According to harmonic transition-state theory on rev-vdW-DF2, the reaction Mo((CH3)3CN)* → Mo* + (CH3)3CN* on Mo(110) precovered with 10.7 O per nm² (1.12 nm² cell) (remark: this method missed its lab check on clean surfaces' barriers; the layer has a lower arrangement that the search missed; the layer rearranges into a higher form than its reference, and a lower one may exist; no saddle, and the path may rise further) has a log10 of the reverse rate constant in s⁻¹ at 300 °C, per site at unit coverages of 5.6.

At the harmonic transition-state theory on r2SCAN+rVV10//rev-vdW-DF2 level, the reaction MoO2Br2* + SiH3* → MoO2Br* + SiH3Br* on Si-terminated tetragonal MoSi2(112) (remark: the same calculation in rev-vdW-DF2 missed its lab check on barriers; the surface itself rearranges) shows a log10 of the reverse rate constant in s⁻¹ at 300 °C, per site at unit coverages of 2.5.